Computed values

Compound & Case & Functional & Remark & Result \\
\hline
bare Pt(111) surface & one impact of a neutral 4 eV Xe atom, target at 0 K, bombarded at 45° to the normal, line of incidence 1.37 and 0.74 Å from two Pt atoms in the top surface plane, depth zero at the highest host atom, negative on the vacuum side & r2SCAN molecular dynamics & one trajectory, not a mean & E$_{kin}$ of the projectile at 142.3 fs 2.05 eV; E$_{kin}$ of the projectile at 172.3 fs 2.09 eV; E$_{kin}$ of the projectile at 244.3 fs 2.59 eV; E$_{kin}$ of the projectile at 280.3 fs 2.62 eV; E$_{kin}$ of the projectile at 316.3 fs 2.59 eV; E$_{kin}$ of the projectile at 388.3 fs 2.54 eV \\
bare W(100) surface & one impact of a neutral 25 eV He atom, incidence: normal, impact parameters: 1.27 Å (first-layer W) and 1.01 Å (W, 1.5 Å deep), slab temperature: 0 K, depth origin: topmost host atom, positive downward & r2SCAN molecular dynamics & one trajectory, not a mean & E$_{kin}$ of the projectile at 12.4 fs 9.78 eV; E$_{kin}$ of the projectile at 13.7 fs 0.62 eV; E$_{kin}$ of the projectile at 19 fs 11.25 eV; E$_{kin}$ of the projectile at 23.5 fs 20.31 eV; E$_{kin}$ of the projectile at 27.6 fs 21.21 eV; E$_{kin}$ of the projectile at 31.7 fs 21.42 eV \\
p(2×2) asymmetric-dimer model of clean Si(100) & one impact of a neutral 5 eV F atom, incident along the normal, on a line that passes 1.79 Å from Si at the top and 0.84 Å from Si 1.4 Å below the top, slab at 0 K, at the moment of the greatest force on the projectile & r2SCAN molecular dynamics & the total energy wasn't well conserved; one trajectory, not a mean & projectile's kinetic energy 5.50 eV \\